DFT results

## CrFeB4 (space group P-6m2, no. 187), [1-100] axis strained uniaxially by +2%
DFT-PBEsol results
lattice constant a: 2.810 Å
lattice constant c: 6.919 Å
density: 5.386 g/cm³
mean distance to the nearest neighbour: 1.868 Å
shortest distance from Cr to its first shell of neighbours: 2.119 Å
longest distance from Cr to its first shell of neighbours: 2.139 Å

## LaLuO3 (space group P3m1)
DFT-PBEsol results
lattice constant a: 3.729 Å
lattice constant c: 5.855 Å
density: 8.522 g/cm³
mean distance to the nearest neighbour: 2.255 Å
longest distance from Lu to its first shell of neighbours: 2.183 Å

## Si4GeSn3 (space group Cm, no. 8), -1.5% isotropic strain within the (001) plane
DFT (r2SCAN) results
volume: 25.1 Å³ per atom

## HfTiNb2N4 (space group P2/m), +1% uniaxial strain along [010]
PET-OMat-S (machine-learned potential) results
volume: 10.9 Å³ per atom